Calculated properties

β-Si$_3$N$_4$ (0001) with surface densities of 6.0 nm⁻² for NH$_2$ and 6.0 nm⁻² for NH, surface N atom (bonded to 2 H and Si, and to Hf of the adsorbate; donating an H bond to N; 0.1 Å below the adsorbate-free surface's top heavy atom; one of 3 alike) beside the adsorbed product of the step Hf-N-H* + TaCl5 → Hf-N-TaCl4* + HCl (earlier: HfCl4 binds at N-H and loses Cl as HCl, then NH3 replaces the grafted group's Cl with NH2, releasing HCl (three times)), coverage = 0.67/nm2 / HSE06 ΔSCF on r2SCAN+rVV10 geometries (remark: its lab check passed, but had no case like this; the product may have lower forms) / core-level N 1s binding energy (from the vacuum level of the adsorbate-free surface, calibrated to one measured line): 402.21 eV / core-level N 1s binding-energy shift (relative to the substrate's own line): 1.78 eV